BiSSi (C2/m)
functional: r2SCAN+rVV10
average nearest-neighbor distance at the 2-coordinate Si site: 2.156 Å

Si2H4O2SSe (Pc)
functional: HSE06+D3
average nearest-neighbor distance at the 2-coordinate Si site: 1.470 Å